First-principles data

1. F/H-terminated GaN(101̄0) surface, with one F atop every topmost Ga and one H atop every topmost N, recoil ejection of NH from the surface, 0.99 nm² cell, 0 K, initial velocity along the outward normal given to the whole NH unit, which is anchored by 3 N-Ga bonds and whose N sits 1.60 Å below the top atom: r2SCAN molecular dynamics (remark: not checked against measurements) outward kinetic energy left to the NH once it has escaped (estimated after a recoil of 8.787 eV) 0.58 eV, outward kinetic energy left to the NH once it has escaped (estimated after a recoil of 9.674 eV) 2.23 eV